First-principles data

[r2SCAN+rVV10] 6-layer stack of BN in Ab Bc Ca Ab Ca Bc stacking, sites lettered from the bottom, anions in capitals (remark: not checked against measurements): E_VBM(K) − E_vac (top side) = -5.969 eV, VBM weight on layer 1 from the bottom = 100 %, VBM weight on layer 2 from the bottom = 0.00 %, VBM weight on layer 3 from the bottom = 0.00 %, VBM weight on layer 4 from the bottom = 0.00 %, VBM weight on layer 5 from the bottom = 0.00 %
[rev-vdW-DF2] a bilayer of SnSSe (Se-Sn-S from the bottom) on SnS2 in AbC AcB stacking, sites lettered from the bottom, anions in capitals, strained to a common lattice (remark: not checked against measurements): VBM energy with the top-side vacuum level set to zero = -6.387 eV, E_CBM − E_vac (top side) = -5.776 eV
[r²SCAN] an SnS-type monolayer of PbSe, relaxed from a polar start (remark: not checked against measurements; it has no polar well): VBM energy with the top-side vacuum level set to zero = -4.630 eV, E_CBM − E_vac (top side) = -2.935 eV
[LDA] bilayer of HfSSe (Se-Hf-S from the bottom) on SnS2 in AbC BaC stacking, sites lettered from the bottom, anions in capitals, strained to a common lattice (remark: not checked against measurements): VBM energy with the top-side vacuum level set to zero = -5.827 eV, E_CBM − E_vac (top side) = -5.433 eV
[r2SCAN+rVV10] parallel bilayer of GaSe-type InTe in AbbA BccB stacking, sites lettered from the bottom, anions in capitals (remark: not checked against measurements): energy of the top of the valence band measured from the vacuum level on the upper side, at 0.12 of the distance from Γ to K = -5.330 eV, VBM weight on layer 1 from the bottom = 49 %, VBM weight on layer 2 from the bottom = 51 %, conduction band minimum at M relative to the top vacuum level = -3.934 eV, fraction of the CBM state localized on layer 1 from the bottom = 64 %, fraction of the CBM state localized on layer 2 from the bottom = 36 %
[rev-vdW-DF2] a bilayer of boron phosphide on WSSe (S-W-Se from the bottom) in AbA Ca stacking, sites lettered from the bottom, anions in capitals, strained to a common lattice (remark: not checked against measurements): VBM energy with the top-side vacuum level set to zero = -5.081 eV, E_CBM − E_vac (top side) = -4.384 eV
[rev-vdW-DF2 with spin-orbit coupling] WSe2, 6 layers, stacked AbA BcB AbA CaC AbA BcB, sites lettered from the bottom, anions in capitals (remark: not checked against measurements): valence band maximum at the Γ point with respect to the top-surface vacuum level = -5.070 eV, VBM weight on layer 1 from the bottom = 9 %, VBM weight on layer 2 from the bottom = 37 %, VBM weight on layer 3 from the bottom = 32 %, VBM weight on layer 4 from the bottom = 14 %, VBM weight on layer 5 from the bottom = 7 %
[rev-vdW-DF2] untwisted (0°) bilayer of MgBr2 atop ZrSe2 with the bottom-to-top stacking sequence AbC BcA, sites lettered from the bottom, anions in capitals, strained to a common lattice (remark: not checked against measurements): VBM energy with the top-side vacuum level set to zero = -5.715 eV, E_CBM − E_vac (top side) = -5.234 eV
[PBEsol] an SnS-type monolayer of Sn2SSe (Sn and S above, Sn and Se below), relaxed from a polar start (remark: not checked against measurements): VBM energy with the top-side vacuum level set to zero = -4.274 eV, E_CBM − E_vac (top side) = -3.369 eV
[rev-vdW-DF2] bilayer of SnSSe (S-Sn-Se from the bottom) in AbC BaC stacking, sites lettered from the bottom, anions in capitals (remark: not checked against measurements): VBM energy with the top-side vacuum level set to zero = -6.018 eV, E_CBM − E_vac (top side) = -5.317 eV
[rev-vdW-DF2 with spin-orbit coupling] PtSSe (Se-Pt-S from the bottom) on ZrS2 bilayer in AbC AbC stacking, sites lettered from the bottom, anions in capitals, strained to a common lattice (remark: not checked against measurements): energy of the top of the valence band measured from the vacuum level on the upper side, at 0.41 of the distance from Γ to K = -6.441 eV, VBM weight on layer 1 from the bottom = 2 %, VBM weight on layer 2 from the bottom = 98 %, conduction band minimum at M relative to the top vacuum level = -6.159 eV, fraction of the CBM state localized on layer 1 from the bottom = 98 %, fraction of the CBM state localized on layer 2 from the bottom = 2 %
[LDA] 4 layers of GaS stacked AbbA CaaC AbbA BaaB (anion sites in capitals), sites lettered from the bottom, anions in capitals (remark: not checked against measurements): VBM energy with the top-side vacuum level set to zero = -5.815 eV, E_CBM − E_vac (top side) = -4.209 eV
[LDA] ML HfOF2 (structure type: NbOI2), relaxed from a polar start (remark: not checked against measurements; it has no polar well): VBM energy with the top-side vacuum level set to zero = -6.971 eV, E_CBM − E_vac (top side) = -3.460 eV
[LDA] AbA BcB-stacked Janus bilayer WSSe (Se-W-S/S-W-Se), under a vertical pressure of 2 GPa, sites lettered from the bottom, anions in capitals (remark: not checked against measurements): VBM energy with the top-side vacuum level set to zero = -4.555 eV, E_CBM − E_vac (top side) = -3.756 eV
[HSE06 on r2SCAN+rVV10 geometries] an α-In2Se3-type monolayer of In2SeTe2 (Se-In-Te-In-Te from the bottom), relaxed from a polar start, fourfold metal below and sixfold above (remark: not checked against measurements; another form is lower than the polar one): VBM vs. upper vacuum level (at 0.23 of Γ→M) = -5.763 eV, energy of the conduction band bottom at the zone centre with the top-side vacuum level set to zero = -5.402 eV
[optB86b-vdW] bilayer of GaSe-type Ga2SeTe (Se-Ga-Ga-Te from the bottom) on ZrSe2 in AbC AbbA stacking, sites lettered from the bottom, anions in capitals, strained to a common lattice (remark: not checked against measurements; rough, as the gap is nearly or fully closed): VBM energy with the top-side vacuum level set to zero = -4.901 eV, E_CBM − E_vac (top side) = -4.861 eV